Computed values

compound & symmetry & method & elastic stiffness c33 [GPa] & elastic stiffness c44 [GPa] & Poisson's ratio (Hill) & longitudinal sound velocity v_l (polycrystalline) [km/s] & polycrystalline transverse sound velocity [km/s] & elastic Debye temperature θ_D [K] \\
\hline
TaTiMoP3 & R3, No. 146 & GGA-PBEsol & 422.0 & 202.0 & 0.231 & 6.907 & 4.084 & 548.8 \\